DFT results

Crystal	Space group	System	Method	Lattice constant a [Å]	Lattice constant c [Å]	Density [g/cm³]	Mean distance to the nearest neighbour [Å]	Shortest distance from Nb to its first shell of neighbours [Å]	Longest distance from Nb to its first shell of neighbours [Å]
trigonal Ta2NbCo9	P-3m1	+3% uniaxial strain along [11-20]	r2SCAN	5.097	6.204	11.50	2.541	2.541	2.623